Calculated properties

| Compound | Functional | Remark | Result |
|---|---|---|---|
| reaction SiCl* → Cl* + Si* on Si/Ti-terminated C54-TiSi2(131) (axes a < b < c) | r²SCAN+rVV10//rev-vdW-DF2 | the same calculation in rev-vdW-DF2 missed its lab check; the saddle is mainly another motion than the bond's breaking | energy barrier for the surface reaction from the adsorbed initial state 0.02 eV |
| the reaction C2* → 2 C* on Mo(321) | rev-vdW-DF2 | this method missed its lab check | energy barrier for the surface reaction from the adsorbed initial state 1.63 eV |
| the reaction HCN* → CN* + H* on Si-terminated CoSi2(111) | optB88-vdW//rev-vdW-DF2 | the same calculation in rev-vdW-DF2 missed its lab check | energy barrier for the surface reaction from the adsorbed initial state 1.20 eV; TS energy vs. gas-phase reactant -0.08 eV |
| SiH3N(C(CH3)(NCH3))(CH3)* → SiH2N(C(CH3)(NCH3))(CH3)* + H* on the Ru(10-15) surface | RPBE//rev-vdW-DF2 | it probably has a faster way to split | energy barrier for the surface reaction from the adsorbed initial state 0.02 eV; TS energy vs. gas-phase reactant -2.47 eV |